First-principles data

## tetragonal BaAc₂ZnTe₅ (I4/mcm), temperature: 900, bands: hse06, carriers: electrons, doping: 19
r²SCAN's bands fitted to HSE06's (with spin-orbit coupling) results
band gap used in the calculation (HSE06 with spin-orbit coupling): 1.13 eV

## trigonal CaLuCuZn₃As₄ (P3m1), temperature: 900, bands: hse06, carriers: electrons, doping: 19
r²SCAN's bands fitted to HSE06's (with spin-orbit coupling) results
band gap used in the calculation (HSE06 with spin-orbit coupling): 0.61 eV

## rhombohedral CaSb₂Te₄ (R3̄m), temperature: 600, bands: hse06, carriers: holes, doping: 19
r²SCAN's bands fitted to HSE06's (with spin-orbit coupling) results
band gap used in the calculation (HSE06 with spin-orbit coupling): 0.54 eV

## tetragonal AgCuO₂ (I4₁/a), temperature: 600, bands: hse06, carriers: holes, doping: 19
r²SCAN's bands fitted to HSE06's (with spin-orbit coupling) results
band gap used in the calculation (HSE06 with spin-orbit coupling): 0.86 eV

## rhombohedral Ca₇Ge₂Bi₂ (R3̄m), temperature: 900, bands: hse06, carriers: holes, doping: 19
r²SCAN's bands fitted to HSE06's (with spin-orbit coupling) results
band gap used in the calculation (HSE06 with spin-orbit coupling): 0.82 eV

## rhombohedral MgIn₂SnO₆ (R3), temperature: 300, bands: hse06, carriers: electrons, doping: 19
r²SCAN's bands fitted to HSE06's (with spin-orbit coupling) results
band gap used in the calculation (HSE06 with spin-orbit coupling): 3.48 eV

## tetragonal Zn₂AuGaTe₄ (I4̄2m), temperature: 600, bands: hse06, carriers: holes, doping: 19
r²SCAN's bands fitted to HSE06's (with spin-orbit coupling) results
band gap used in the calculation (HSE06 with spin-orbit coupling): 1.02 eV

## trigonal AgScTe₂ (P3m1), temperature: 900, bands: hse06, carriers: electrons, doping: 19
r²SCAN's bands fitted to HSE06's (with spin-orbit coupling) results
band gap used in the calculation (HSE06 with spin-orbit coupling): 0.99 eV